DFT results

- hexagonal Ba3NdO9Ru2 (P6_3/m, No. 176): DFT (r2SCAN) elastic constant (C11) 195 GPa, elastic constant (C12) 80.6 GPa, elastic constant (C13) 96.7 GPa, elastic constant (C33) 167 GPa, elastic constant (C44) 38.8 GPa
- monoclinic O8ScTe2V (P2_1/c, No. 14): r2SCAN+rVV10 elastic constant (C46) -1.2 GPa